Simulation summary

1. ε-TiH2 (space group I4/mmm): MACE-MPA-0 (machine-learned potential) (remark: doubtful: it relaxed to a cell whose proportions differ from the given one's by over 8%) minimum optical phonon frequency ω_min at the Γ point (imaginary modes negative) 1049 cm^-1